First-principles data

tetragonal OsGa3 (space group P4_2/mnm) | DFT (PBEsol) | unit cell dimension a: 6.486 Å | unit-cell parameter c: 6.750 Å | crystal density: 9.342 g/cm^3 | mean NN distance: 2.454 Å | shortest interatomic distance: 2.441 Å